First-principles data

Q: What does LAK on r2SCAN geometries give for an In atom (bonded to 5 O and 1 H; to 6 O without the defect; 1.88 Å from the defect) at an O vacancy holding two H (charge +2; as one H on metal and a hydroxyl; the missing O was bonded to 1 In and 3 Zn; nearest metals Zn at 1.7 Å, Zn at 2.2 Å, Zn at 2.2 Å, In at 2.5 Å and Zn at 3.0 Å) in amorphous phase of In-Ga-Zn-O with 2:1:3 cation stoichiometry (remark: such values missed their lab check, which had only other elements; a learned potential made the glass)?
A: The C_Q (e²qQ/h) of ¹¹⁵In is -75 MHz.

Task: estimate the DD-PBE0 on HSE06 geometries result for a Ge vacancy in diamond-cubic germanium (at the measured lattice, charge -3, spin 1/2, about C1 symmetry, nucleus: Ge with 3 Ge at 2.49 to 2.54 Å, 3.19 Å from the atom with the most spin) (remark: probably depends on the cell's size; sensitive to the k-mesh; the isotropic part lacks core polarization).
Answer: ⁷³Ge Fermi contact hyperfine interaction -110 MHz and ⁷³Ge anisotropic hf coupling A_aniso (A∥ = A_iso + 2A_aniso) -3.72 MHz

Task: estimate the r2SCAN + Landauer transport result for the S-decorated 52.2° Σ75 (3 -4 0)/(2 -11 10) asymmetric GB of CsCl-structured NiAl (most stable arrangement found, 3.25 solute atoms per nm²) (remark: this method missed its lab check on pure metals' clean boundaries; the solute changed the boundary's structure; may not be converged).
Answer: ΔγGB (specific resistance change from the clean GB) 0.263 fΩ m², specific resistance (resistance × area) 0.986 fΩ m², ⟨R⟩ for electrons impinging from the (3 -4 0) grain 50.2 %, ⟨R⟩ for electrons impinging from the (2 -11 10) grain 50.6 % and area-normalised Landauer conductance, G/A 0.5112 ×10¹⁵ S/m²

Task: estimate the rev-vdW-DF2//r2SCAN+rVV10 result for the reaction O-[C4H12NSi]* + Hf(NEtMe)4 → O-Hf(NEtMe)3* + [C4H12NSi]NEtMe (Hf(NEtMe)4 = tetrakis(ethylmethylamido)hafnium) at a full inhibitor layer of bis(dimethylamino)dimethylsilane (bound by SiMe2(NMe2)2 + H* → SiC4H12N* + C2H7N; 1.7 per nm²) on amorphous HfO2 with 6.7 OH/nm² (slab cell with a surface area of 1.19 nm²) (remark: not checked against measurements; one patch of a glass that a learned potential made; other bonds change too).
Answer: reaction energy from the separated reactants to the adsorbed products 0.42 eV and reaction energy to the fully separated products, referenced to the separated reactants -0.49 eV